LiCa2SbO in P4/mmm; PBEsol; shear modulus (Hill average): 48.55 GPa; Young's modulus (Hill average): 115.0 GPa; elastic constant C11: 128.6 GPa; elastic constant C12: 29.49 GPa; elastic constant C13: 34.44 GPa
Sn2O3 in C2/m; rVV10; volume: 16 Å³ per atom
Ge5C in I-4m2; HSE06; volume: 19 Å³ per atom
VTiSiC3 in P3m1, +2.4% shear strain between [11-20] and [1-100]; r²SCAN; lowest optical phonon at the zone centre (negative if imaginary): 106.8 cm⁻¹